Calculated properties

WC run on Nb₃B₄ (Immm, orthorhombic) finished: DOS within ~0.2 eV of EF = 0.303 states/eV per atom
GFN1-xTB (tight binding) run on WSi₃C₄ (Amm2, orthorhombic), (001) in-plane biaxial strain of -4.5% finished: DOS within ~0.2 eV of EF = 0.077 states/eV per atom, total energy per atom referenced to zero strain = 42.68 meV/atom, average in-plane stress (tensile positive) = -13.46 GPa